Computed values

* Si (Fd-3m) doped with 1.56 at.% substitutional Mn (7.7×10²⁰ cm⁻³), periodic array of neutral dopants, at the undoped r2SCAN lattice, site symmetry -43m, no spin-orbit coupling: LAK on r2SCAN geometries (remark: not checked against measurements; the valence band edge is ill-defined) calculated mean energy of the lowest majority-spin Mn d level in the gap (above the valence band edge) 0.41 eV, calculated bottom of the lowest majority-spin Mn d level in the gap (above the valence band edge) 0.16 eV, calculated top of the lowest majority-spin Mn d level in the gap (above the valence band edge) 0.78 eV, filling of the lowest majority-spin Mn d level in the gap 53 %, share on Mn of the lowest majority-spin Mn d level in the gap 32 %
* gaseous Zr(GeH3)(NMe2)3, name: tris(dimethylamido)(germyl)zirconium: r2SCAN-D4//ωB97X-D3(BJ) (remark: not checked against measurements) vertical ionization energy 7.26 eV, adiabatic ionization energy 7.03 eV, adiabatic electron affinity 0.16 eV, anion vertical detachment energy 0.60 eV
* gaseous SnCl(OH)2, name: chlorodihydroxotin: G0W0@ωB97X-D3(BJ)//ωB97X-D3(BJ) (remark: not checked against measurements) binding energy of occupied level 7 (counted from the highest, with levels of like energy grouped) 13.0 eV, binding energy of occupied level 8 (counted from the highest, with levels of like energy grouped) 13.4 eV, binding energy of occupied level 9 (counted from the highest, with levels of like energy grouped) 14.9 eV, binding energy of occupied level 10 (counted from the highest, with levels of like energy grouped) 15.4 eV, binding energy of occupied level 11 (counted from the highest, with levels of like energy grouped) 16.2 eV, binding energy of occupied level 12 (counted from the highest, with levels of like energy grouped) 18.1 eV
* diamond cubic Si in Fd-3m, Bi on Si's site next to interstitial Si, net spin 0 μB at charge +3 and 1 μB at charge +2: DD-r2SCAN (remark: one charge is never the lowest (negative U); the pair isn't bound at some charges; the carrier changes its orbital on the way; such barriers missed their lab check, and real ones can be far lower) Marcus capture barrier (electron capture at charge +3) 0.36 eV, classical capture barrier from the configuration-coordinate curves (hole capture at charge +2) 0.01 eV, Marcus capture barrier (hole capture at charge +2) 0.00 eV
* cristobalite-like germanium diselenide in I$\bar{4}$2d, tetragonal, La replacing Ge (La$_\text{Ge}$), with the pure elements as reservoirs: HSE (remark: a hybrid suits this metal reservoir poorly; not checked against measurements) formation energy with Fermi level at valence band top (charge +1) -3.25 eV
* initially bare TiN(111), ending in Ti, then modified (N replaced by 3 Cl: 3.2 per nm²), recoil ejection of Cl from the surface, kick along the outward normal to the Cl atom, which has 3 Cl-Ti bonds to the surface and is outermost, 0.93 nm² cell at 0 K, one trajectory after a recoil of 5.047 eV: r2SCAN molecular dynamics rise of the Cl (at 107.48 fs) 3.52 Å
* α-Al2O3 in R-3c, Ca on Al's site next to F on O's site, charge -1, spin 1/2, about C1 symmetry, nucleus: O with 4 Al at 1.82 to 2.04 Å, 2.03 Å from the atom with the most spin: HSE (remark: this charge is never the stable one) net p spin on the atom (in its PAW sphere) 0.047 electrons
* reaction SiH3Cl* → SiH3* + Cl* on Si-terminated tetragonal MoSi2(112) precovered with 3.6 (Cp) per nm², 1.65 nm² cell: harmonic transition-state theory on r2SCAN+rVV10//rev-vdW-DF2 (remark: the same calculation in rev-vdW-DF2 missed its lab check on clean surfaces' barriers; the barrier may be too high, as the path starts above the reactants' lowest state; the layer rearranges into a higher form than its reference, and a lower one may exist; the search may have missed a lower arrangement of the layer) log10 of the forward rate constant in s⁻¹ (200 °C) -2.1, log10 of the forward rate constant in s⁻¹ (300 °C) 0.3, log10 of the forward rate constant in s⁻¹ (400 °C) 1.9, log10 of the reaction probability per collision from the gas (300 °C, if the layer doesn't block it) -12.9
* non-crystalline In–Ga–Zn oxide with [In]:[Ga]:[Zn] = 3:2:1, O atom (bonded to 3 In and 1 Zn; 2.72 Å from the defect) at an O vacancy with one H 3.5 Å away (charge -1; as H on metal; the missing O was bonded to 1 Ga and 3 Zn; the metals nearest to the vacant site are Zn at 1.5 Å, Ga at 1.7 Å, Zn at 2.0 Å, In at 3.3 Å and Ga at 3.5 Å): r²SCAN (remark: not checked against measurements; a learned potential made the glass; metals trap two of the electrons, and in HSE06 such forms are almost never as stable as charge +1; without the cell's charged background, about 0.2 eV higher per unit of positive charge; with the core hole its sign may differ) initial-state O 1s binding-energy shift (relative to its element's mean in the defect-free film) -0.02 eV, initial-state O 1s binding-energy shift (relative to the same atom without the defect) 0.20 eV
* cassiterite (tin dioxide), Ni replacing Sn (Ni$_\text{Sn}$), charge +1, spin 1/2, about C2v symmetry, nucleus: Sn with 6 O at 2.05 to 2.09 Å, 3.63 Å from the atom with the most spin, mean of 2 alike: r2SCAN on HSE06 geometries net spin on the atom (in its Voronoi cell) -0.001 electrons
* oxygen vacancy with an added nitrogen atom near the interface of monoclinic HfO$_{2}$(001) deposited on amorphous SiO$_{2}$, 0.8 Å into the monoclinic HfO2 from interface 2: r²SCAN (remark: one site in one model; the same calculation in HSE06 missed its lab check) transition level above valence band of monoclinic HfO2 (+1/-1) 1.75 eV
* monoclinic HfO2 in P21/c, Ta on Hf's site next to Zr on Hf's site, charge 0, spin 1/2, about C1 symmetry, nucleus: Zr with 7 O at 2.04 to 2.28 Å, part of the defect, 3.4 Å from the atom with the most spin: r2SCAN on HSE06 geometries (remark: hardly checked against measurements for such a metal; the isotropic part lacks core polarization; in a test radical the isotropic part was over 25% off the all-electron value) axial ⁹¹Zr hyperfine coupling b (A∥ = a + 2b) 0.85 MHz